Calculated properties

At the PBEsol + Landauer transport level, Mn at the Σ5 (310)[001] symmetric tilt grain boundary in fcc Rh (substituting for Rh, 4.38 solute atoms per nm²) (remark: the same calculation in r2SCAN missed its lab check on pure metals' clean boundaries; the solute changed the boundary's structure; what a magnetic solute adds depends strongly on the functional; may not be converged) shows a specific resistance for spin-up electrons of 1.23 fΩ m² and a RA_↓ of 1.04 fΩ m².
According to r2SCAN + Landauer transport, Mn at the Σ11 (113)[1-10] symmetric tilt grain boundary in fcc Ir (solute in place of Ir, solute density per area 8.16 nm⁻²) (remark: this method missed its lab check on pure metals' clean boundaries; what a magnetic solute adds depends strongly on the functional; may not be converged) has a specific resistance for spin-up electrons of 0.902 fΩ m² and a RA_↓ of 1.88 fΩ m².
At the r2SCAN + Landauer transport level, Mn at the symmetric (10-11)[1-210] tilt GB in Ru (hcp) (solute in place of Ru, solute density per area 7.6 nm⁻²) (remark: this method missed its lab check on pure metals' clean boundaries; the functionals differ widely on the added resistance; what a magnetic solute adds depends strongly on the functional; the functionals differ on the solute's moment; may not be converged) shows a specific resistance for spin-up electrons of 0.772 fΩ m² and a RA_↓ of 1.23 fΩ m².
At the r2SCAN + Landauer transport level, Σ3 (112)[1-10] symmetric tilt grain boundary of CsCl-structured RuAl with substitutional Co on Ru sites (with 2.29 solute atoms per square nanometre) (remark: this method missed its lab check on pure metals' clean boundaries; what a magnetic solute adds depends strongly on the functional; the functionals differ on the solute's moment; may not be converged) shows a specific resistance for spin-up electrons of 2.00 fΩ m² and a RA_↓ of 1.69 fΩ m².
At the PBEsol + Landauer transport level, Mn solute at the Σ13(320)[001] symmetric tilt grain boundary of fcc Cu (solute in place of Cu, solute density per area 4.34 nm⁻²) (remark: the same calculation in r2SCAN missed its lab check on pure metals' clean boundaries; what a magnetic solute adds depends strongly on the functional; may not be converged) shows a specific resistance for spin-up electrons of 0.292 fΩ m² and a RA_↓ of 0.849 fΩ m².
According to LDA + Landauer transport, the (11-23)[1-100] symmetric tilt grain boundary of hcp Ti (remark: the same calculation in r2SCAN missed its lab check; may depend on the cell's size; its magnetic state is unsure) has a specific resistance for spin-up electrons of 8.29 fΩ m² and a RA_↓ of 8.29 fΩ m².
According to PBEsol + Landauer transport, Co substituting for Al at the (211) twin boundary in θ-CuAl2 (1.36 solute atoms per nm²) (remark: the same calculation in r2SCAN missed its lab check on pure metals' clean boundaries; may include another fault beside the boundary; what a magnetic solute adds depends strongly on the functional; the functionals differ on the solute's moment; may not be converged; its magnetic state is unsure) has a specific resistance for spin-up electrons of 2.09 fΩ m² and a RA_↓ of 2.09 fΩ m².
According to PBEsol + Landauer transport, the CsCl-type NiAl(110) / O (27.6 atoms/nm²) / CsCl-type NiAl(110) stack (bottom layer named first, in-plane close-packed directions parallel) (remark: the same calculation in r2SCAN missed its lab check on sharp joins of pure metals; an idealized interface; tunneling, so only an order of magnitude; its magnetic state is unsure; a lower structure may exist) has a specific resistance for spin-up electrons of 242 fΩ m² and a RA_↓ of 242 fΩ m².